Computed values

Within PET-OMat-S (machine-learned potential), Sc9In2GaN3 [P-3m1] is found to have an elastic stiffness constant C44 of 83.50 GPa, a Poisson's ratio from the Hill-averaged bulk and shear moduli of 0.185, a vL (polycrystal) of 6.823 km/s, a polycrystalline transverse sound velocity of 4.243 km/s and a θD^el of 535.5 K.